Calculated properties

Calculations on AlAu3Sr2Ge4 [P-4m2] (+0.8% uniaxial deformation along [001]) with r²SCAN yield an a-axis lattice constant of 4.349 Å, a length of lattice vector c of 11.22 Å, a volumetric mass density of 8.475 g/cm^3, a mean distance to the closest neighbouring atom of 2.749 Å, a min. Al–1NN distance of 2.658 Å and a largest Al–ligand distance in the first coordination shell of 2.658 Å.
With r2SCAN+D3(BJ), we obtain for 6R-TaSe2 (biaxially strained by -0.5% in the (0001) plane) an a-axis lattice constant of 3.449 Å, a length of lattice vector c of 37.94 Å, a volumetric mass density of 8.640 g/cm^3, a mean distance to the closest neighbouring atom of 2.586 Å, a min. Se–1NN distance of 2.583 Å and a largest Se–ligand distance in the first coordination shell of 2.591 Å. In the lab, unstrained TaSe2 (2H, P63/mmc) shows a density of 8.669 g/cm³. In the lab, unstrained TaSe2 (6R, R3m) shows a = 3.455 Å.
With r2SCAN+D3(BJ), we obtain for Ag2W2NbMo3 [Pmm2] (at 3 GPa) an average volume per atom of 16.0 Å³ per atom.
Calculations on MgCa2ZnO4 [Pmm2] with rev-vdW-DF2 yield a formation energy of -2.53 eV atom⁻¹.
Calculations on Sn2Mn3O2 [R-3m] with GGA-PBEsol yield a volumetric mass density of 7.140 g/cm^3, a mean distance to the closest neighbouring atom of 2.112 Å, an a-axis lattice constant of 5.198 Å, a length of lattice vector c of 12.95 Å and an O-site bond length averaged over the 3 nearest neighbours of 1.912 Å.
With PET-MAD-S 1.6 (machine-learned potential), we obtain for Hg2Mg2SSe3 [R3m] a modulus of rigidity (Hill average) of 15.83 GPa, a Young's modulus (Voigt–Reuss–Hill average) of 42.91 GPa, a c11 of 74.21 GPa, a c12 of 38.40 GPa, a c13 of 33.96 GPa and a c33 of 83.01 GPa.
With HSE06, we obtain for CuMn5Ge2 [Amm2] a total magnetic moment per atom of 2.52 μ_B/atom.
Calculations on Ge4Se3Te [Pm] with HSE06 yield an electron effective mass m* of 0.27 mₑ.